Calculated properties

Crystal, Symmetry, System, Functional, Remark, Largest local spin magnetic moment μ_spin [μB]
calcium iodide, R-3m, "Te at the I position, 1 of 24 replaced", r²SCAN, "doubtful: differences from other cells or methods may come from unequal k-meshes, smearings or other settings", 0.604
CsUAuSe3, Cmcm, -, HSE06, -, 1.951